First-principles data

V_O[0] (6-fold site) in Na6O9S2 (#139) (34-atom supercell, referenced to the pure elements) was studied in HSE06, where its E_form equals 5.14 eV. V_Hg[0] in AgHg2InS4 (#121) (32-atom supercell, referenced to the pure elements) was studied in MACE-MPA-0 (machine-learned potential), where its E_form equals 1.55 eV. Br_I[0] in Br2I2In2Sn (#2) (35-atom supercell, referenced to the pure elements) was studied in PBEsol, where its E_form equals -0.30 eV. Within r2SCAN+D3(BJ), v_Zr[0] (site 2 of 3) in HfSTe7Zr3 (#156) (48-atom supercell, referenced to the pure elements) (remark: doubtful: it includes the strain energy of another functional's geometry) is found to have an E_form of 5.54 eV. F_i[0] in C7GeSi7Sn (#25) (32-atom supercell, referenced to the pure elements) was studied in MS0 (remark: doubtful: it includes the strain energy of another functional's geometry), where its E_form equals -0.72 eV. A neutral Mn-on-Ge antisite in Mn6BGe2 (P31m) (27-atom cell, from the pure elements) was studied in PET-OMat-S (machine-learned potential), where its E_form equals 1.10 eV. Within r2SCAN, N_i[0] in InN4Sc2Y (#47) (32-atom supercell, referenced to the pure elements) is found to have an E_form of 2.35 eV. Sb_i[0] in ordered In0.75Ga0.25Sb (#5) (24-atom supercell, referenced to the pure elements) was studied in PBEsol (remark: doubtful: a label or description may not fit the structure that was computed), where its E_form equals 1.10 eV. A neutral In vacancy in InTeI (C2/m) (36-atom cell, from the pure elements) was studied in rVV10, where its E_form equals 2.40 eV. Within HSE06, Mo_Al[0] in AlMo6Pt (#115) (32-atom supercell, referenced to the pure elements) (remark: doubtful: it includes the strain energy of another functional's geometry) is found to have an E_form of 1.36 eV. Within r2SCAN+D3(BJ)-ATM, v_Cl[0] (site 2 of 2) in BrCl2HRb4 (#10) (32-atom supercell, referenced to the pure elements) is found to have an E_form of 4.89 eV. Within PBEsol, a neutral Ga-on-Zn antisite (4-fold site) in YZn2Ga2 (P4/nmm) (30-atom cell, from the pure elements) is found to have an E_form of -0.02 eV. V_Ga[0] (site 4 of 5) in As6BGa5 (#8) (72-atom supercell, referenced to the pure elements) was studied in AM05 (remark: doubtful: it includes the strain energy of another functional's geometry), where its E_form equals 2.53 eV. Within rMS-RPBEl, v_Mg[0] in GaMgPt2 (#139) (32-atom supercell, referenced to the pure elements) (remark: doubtful: it includes the strain energy of another functional's geometry) is found to have an E_form of 1.76 eV. A neutral Ca interstitial in CaFe2Ni3 (P6/mmm) (36-atom cell, from the pure elements) was studied in r2SCAN, where its E_form equals 1.23 eV. Within r2SCAN, a neutral B-on-S antisite (site 2 of 4) in CaB2S4 (Cc) (42-atom cell, from the pure elements) is found to have an E_form of 3.25 eV. Within r2SCAN, v_Au[0] (site 1 of 2) in Au2Ba6IrPt (#146) (30-atom supercell, referenced to the pure elements) is found to have an E_form of 1.18 eV. H_i[0] in AlRh6V (#123) (32-atom supercell, referenced to the pure elements) was studied in HSE06 (remark: doubtful: it includes the strain energy of another functional's geometry), where its E_form equals -0.17 eV. Within LDA, v_O[0] in N2OTaY (#26) (40-atom supercell, referenced to the pure elements) (remark: doubtful: it includes the strain energy of another functional's geometry) is found to have an E_form of 6.13 eV. Within r2SCAN+D3(BJ)-ATM, v_Si[0] in Cu4Nb4Si4Ta (#87) (26-atom supercell, referenced to the pure elements) is found to have an E_form of 3.82 eV. Within HSE06, v_Zn[0] in BiPd6Zn (#123) (32-atom supercell, referenced to the pure elements) (remark: doubtful: it includes the strain energy of another functional's geometry) is found to have an E_form of 3.11 eV. Within SevenNet-l3i5 (machine-learned potential), O_i[0] in IrMgO4 (#14) (24-atom supercell, referenced to the pure elements) is found to have an E_form of 1.65 eV. Within PBEsol, a neutral Ni-on-Ge antisite in FeNi6Ge (P4/mmm) (32-atom cell, from the pure elements) is found to have an E_form of 1.37 eV. V_Ga[0] in GaNiTa (#216) (24-atom supercell, referenced to the pure elements) was studied in r2SCAN, where its E_form equals 4.70 eV. Within vdW-DF-cx, Au_Ag[0] in AgAu2Sn (#123) (32-atom supercell, referenced to the pure elements) (remark: doubtful: it includes the strain energy of another functional's geometry) is found to have an E_form of 0.06 eV. Within MACE-MPA-0 (machine-learned potential), a neutral C vacancy (next to 6 Zr) in Zr3NbGa2C2 (P3m1) (32-atom cell, from the pure elements) is found to have an E_form of 2.80 eV. Ga_i[0] in AlAs5Ga5Sb (#6) (24-atom supercell, referenced to the pure elements) was studied in r2SCAN (remark: doubtful), where its E_form equals 2.83 eV. Within r2SCAN, v_Mo[0] (site 3 of 3) in Hf2Mo3N6Ti (#1) (36-atom supercell, referenced to the pure elements) is found to have an E_form of 0.66 eV. H_i[0] in CuNbSe2 (#186) (32-atom supercell, referenced to the pure elements) was studied in MACE-MPA-0 (machine-learned potential), where its E_form equals -0.30 eV. Within PBEsol, v_Ir[0] (site 3 of 3) in Ir3Sc2Sn2 (#160) (28-atom supercell, referenced to the pure elements) is found to have an E_form of 0.93 eV. Within r2SCAN, v_Ag[0] (next to 9 Ag and 3 Cu) in Ag2Al3Cu2 (#160) (28-atom supercell, referenced to the pure elements) is found to have an E_form of 0.87 eV. Cu_Ni[0] in CuNi2Sb (#225) (32-atom supercell, referenced to the pure elements) was studied in r2SCAN+rVV10, where its E_form equals 0.55 eV.